Simulation summary

HSE06 ΔSCF run on SiO2 on 4H-SiC(0001) and (000-1), Si atom (bonded to 4 C at 1.84 to 1.88 Å; bonded to the added C; 5.8 Å into the 4H-SiC from the interface at the Si face (0001) of 4H-SiC) at interstitial C (charge +1; spin moment 1 μB; 6.8 Å into the 4H-SiC from the interface at the Si face (0001) of 4H-SiC) in a stack (remark: atoms' shifts narrowly missed their lab check; one small model of the interface; the mean of any spin-split line; the frozen core made Si's shifts 12% too large in test molecules) finished: Si 2p core-level shift relative to the mean binding energy inside defect-free 4H-SiC = 0.51 eV
PBEsol ΔSCF on HSE06 geometries run on HfO2 on SiO2/Si(001), Si atom (bonded to 4 Si at 2.36 to 2.39 Å; 5.6 Å from the defect's centre; 1.8 Å into the Si from the Si/SiO2 interface at the channel's upper face) at interstitial H (charge -1; 1.4 Å into the amorphous SiO2 from the Si/SiO2 interface at the channel's upper face) in a stack (remark: atoms' shifts narrowly missed their lab check; one small model of the interface; the frozen core made Si's shifts 12% too large in test molecules) finished: change in the same atom's Si 2p binding energy on introducing the defect = -0.22 eV, ΔEB^initial(Si 2p) vs. the same atom without the defect = -0.23 eV, Si 2p chemical shift due to final-state effects, relative to the same atom in the defect-free system = 0.01 eV
PBEsol ΔSCF on HSE06 geometries run on o-Hf0.5Zr0.5O2(100) on a-SiO2, Si atom (bonded to 4 O at 1.60 to 1.63 Å; 2.9 Å from the defect's centre; 4.3 Å into the amorphous SiO2 from the interface) at an O vacancy (charge +2; 1.9 Å into the amorphous SiO2 from the interface) in a stack (remark: atoms' shifts narrowly missed their lab check; one small model of the interface; the alloy is an ordered stand-in; includes a wider rearrangement of the stack; atoms move off their sites; the defect has rebonded away from its first site; the frozen core made Si's shifts 12% too large in test molecules) finished: change in the same atom's Si 2p binding energy on introducing the defect = 0.52 eV, ΔEB^initial(Si 2p) vs. the same atom without the defect = 0.46 eV, Si 2p chemical shift due to final-state effects, relative to the same atom in the defect-free system = 0.06 eV
r2SCAN ΔSCF on HSE06 geometries run on SiO2/Si3N4 stack, Si atom (bonded to 1 O at 1.62 Å and 3 N at 1.72 to 1.79 Å; bonded to the added O; 3.1 Å into the amorphous Si3N4 from the interface) at interstitial O (charge 0; 2.4 Å into the amorphous Si3N4 from the interface) in a stack (remark: atoms' shifts narrowly missed their lab check; one small model of the interface; atoms move off their sites; the frozen core made Si's shifts 12% too large in test molecules) finished: change in the same atom's Si 2p binding energy on introducing the defect = 0.28 eV